Simulation summary

At the r²SCAN+rVV10 level, Sr2ZrPbO6 (space group Pm) shows a formation energy of -2.65 eV/atom.
According to r²SCAN+SOC, Ga2Al3P3Sb2 (space group R3m) (remark: doubtful: it includes the strain energy of another functional's geometry) has a formation energy of -0.42 eV/atom.
According to PBEsol, MgY2O4 (space group Fd-3m) has a formation energy of -3.23 eV/atom.
At the LAK level, V2TiReS8 (space group Pmm2) (remark: doubtful: it includes the strain energy of another functional's geometry) shows a formation energy of -0.98 eV/atom.